| Crystal | Space group | Theory | Result |
|---|---|---|---|
| Ca3Ge4Mg4 | Immm | DFT (r2SCAN) | permittivity at 633 nm (ε1) 26; permittivity at 633 nm (ε2) 17 |
| AcLi2Te4Y | P2/m | hybrid DFT (HSE06) | theoretical band gap 1.7 eV |
| ordered In0.5Ga0.5 | Pmmn | DFT (r2SCAN) | electrons per atom (filled shells, In 5s) 1.3; band centre from the Fermi level (filled shells, In 5s) -4.40 eV; electrons per atom (filled shells, In 5p) 1.6; band centre from the Fermi level (filled shells, In 5p) -3.83 eV; electrons per atom (filled shells, Ga 4s) 1.3; band centre from the Fermi level (filled shells, Ga 4s) -5.23 eV |
| Cs3Cu2MnBr8 | P-3m1 | r2SCAN+U+rVV10 | spin polarisation of current 100 % |